Calculated properties

At the HSE level, Hf-site W (W(Hf)) in ordered Hf0.5Zr0.5O2 [Pc] (polar orthorhombic phase, Hf and Zr in alternate (001) planes, charge -2, spin 1, about C1 symmetry, nucleus: W with 6 O at 2.07 to 2.28 Å and 1 Zr at 2.87 Å, part of the defect and with the most spin) (remark: transition-metal guests' couplings missed their lab check; this charge is never the stable one; much of the isotropic part may be the PAW potential's error; the PAW potential made test molecules' isotropic parts too large; the orbital term is left out, and may be large; the isotropic part lacks core polarization; in a test radical the isotropic part was over 25% off the all-electron value) shows an A_iso(¹⁸³W) of -155 MHz.
According to PBEsol on HSE06 geometries, a Si–W defect pair (Si(Hf)–W(Hf)) in baddeleyite-type HfO2 (charge +1, spin 1/2, about C1 symmetry, nucleus: W with 7 O at 1.91 to 2.22 Å, part of the defect and with the most spin) (remark: transition-metal guests' couplings missed their lab check; much of the isotropic part may be the PAW potential's error; the PAW potential made test molecules' isotropic parts too large; the orbital term is left out, and may be large; the isotropic part lacks core polarization) has an A_iso(¹⁸³W) of -110 MHz.